Calculated properties

Calculations on PdAuSn8 (C222) with vdW-DF-cx (remark: doubtful: it includes the strain energy of another functional's geometry) yield a ΔH_f of -0.24 eV atom⁻¹.
With DFT-PBEsol, we obtain for Al3Cu2 (Immm, #71) (+1.6% uniaxial strain along [100]) a longest Al bond length in the first coordination shell of 2.824 Å and an average lateral strain of -0.656 %.
In experiments on unstrained O3Sc2 (Ia-3), the electronic permittivity is 3.96 (square of refractive index) and the refractive index is 1.91. With DFT-PBEsol, we obtain for O3Sc2 (P6/mmm, #191) (on the lattice of Y2O3) a lowest Γ-point phonon frequency excluding acoustic modes (imaginary reported as negative) of -194.6 1/cm, an average electronic part of the relative permittivity of 4.229 and a long-wavelength index of refraction (isotropic average) of 2.057.
With PBE+D3(BJ), we obtain for Cd2ClI3 (R-3m, #166) (+1.6% biaxial strain in the (0001) plane) a total (electronic + ionic) dielectric constant of 10.0.
With PET-OMat-S (machine-learned potential), we obtain for Se3SnTe5W3 (Pm, #6) (remark: doubtful: it includes the strain energy of another functional's geometry) a ΔH_f of -0.09 eV atom⁻¹.
With PET-OMAD-S (machine-learned potential), we obtain for AlBi4CdSr2 (I-4m2, #119) a G_Hill of 18.24 GPa, a VRH Young's modulus of 46.68 GPa, an elastic stiffness constant C11 of 59.87 GPa, an elastic stiffness constant C12 of 35.05 GPa, an elastic stiffness constant C13 of 24.50 GPa and an elastic stiffness constant C33 of 40.93 GPa.
With GFN1-xTB (tight binding), we obtain for CoIrNi2Si4 (Pm, #6) (remark: doubtful: it relaxed to a cell whose proportions differ from the given one's by over 8%) a volume of 13.8 A^3/atom.
With DFT-PBE, we obtain for AlAs2Ga2P (Imm2, #44) (+2.4% uniaxial strain along [001], other dimensions held) a calculated lowest direct bandgap of 0.849 eV.